Simulation summary

1. GdBiSO2 in Cm: MACE-MPA-0 (machine-learned potential) (remark: doubtful: the cell and its end members may not have kept one structure) alloy formation enthalpy from the Cm parent compounds GdBiO3 and GdBiS3 93.16 meV per atom